Simulation summary

r2SCAN meta-GGA predicts that CaMg$_3$Te$_8$ [#148] (remark: doubtful) has an effective mass of electrons of 0.85 m0.

DFT (PBEsol) gives CoNiGeSi [P21] a V/N of 11.6 Å³/atom.

HSE06@PBE predicts that the (100) rutile germanium dioxide surface (6.6 Å thick) has an EA of 5.88 eV.

HSE03 predicts that In3Ga3AlBN8 [Cm] (remark: doubtful: it includes the strain energy of another functional's geometry) has an E$_{mix}$ (ref. In$_3$Ga$_3$Al$_2$N$_8$ and In$_3$Ga$_3$B$_2$N$_8$, both Cm) of 43.77 meV/atom.